Q: What does r2SCAN meta-GGA give for MnAl₂ [Cmcm, no. 63]?
A: The magnetic moment per atom is 0.00 μ_B/atom.

Task: estimate the r²SCAN+rVV10 result for AgAtCl5 [P-1].
Answer: magnetic moment per atom 0.00 μ_B/atom

Q: What does r2SCAN meta-GGA give for EuLuSe2 [R-3m]?
A: The magnetic moment per atom is 0.00 μ_B/atom.

Q: What does r2SCAN meta-GGA give for Y₂PdGeSi [C2/m, no. 12]?
A: The magnetic moment per atom is 0.11 μ_B/atom.

Task: estimate the r2SCAN meta-GGA result for Sr₂PdInO₆ [P2₁/c, no. 14].
Answer: magnetic moment per atom 0.10 μ_B/atom

Task: estimate the r2SCAN meta-GGA result for Sr₂Ni₇ [R-3m, no. 166].
Answer: magnetic moment per atom 0.32 μ_B/atom

Q: What does r2SCAN meta-GGA give for BaZr₂F₁₁ [Ibam, no. 72]?
A: The magnetic moment per atom is 0.07 μ_B/atom.

Q: What does r2SCAN meta-GGA give for CrMn₄Co₁₀Ge₅ [R-3m, no. 166]?
A: The magnetic moment per atom is 1.20 μ_B/atom.